Calculated properties

(210) CsBiNb2O7 surface (Pmc2_1, no. 26), terminated by O over O, O, Nb and CsBiO, from the bulk band edges / r²SCAN / electron affinity: 4.11 eV